Simulation summary

| crystal | space group | system | theory | remark | specific surface energy [J/m²] |
|---|---|---|---|---|---|
| AgZn2InSe4 | I-42m | (102) surface | r²SCAN+rVV10 | - | 0.50 |
| Ga3K2(101) surface | I4/mmm, no. 139 | - | DFT (r2SCAN) | - | 0.32 |
| CaPtGe | Pnma | (101) surface | DFT (r2SCAN) | - | 0.79 |
| VCrMgO4(110) surface | Imma, no. 74 | - | DFT (r2SCAN) | - | 1.58 |
| rhombohedral WLaN3(01-12) surface | - | - | DFT (r2SCAN) | may be polar | 1.70 |
| Ru4Cu3O12(110) surface | Im-3, no. 204 | - | DFT (r2SCAN) | - | 1.40 |
| orthorhombic Fe3B(110) surface | Pnma, no. 62 | - | DFT (r2SCAN) | - | 2.65 |
| Ti5Sb | C2/m | (11-2) surface | DFT (r2SCAN) | - | 1.67 |